{"formula": "zircon (ZrSiO4)", "case": "Ag(Si) center", "xc": "r2SCAN with HSE06 band edges", "remark": "such peaks were too low in GaN", "PL peak position for radiative electron capture by the -1 charge state [eV]": 2.63}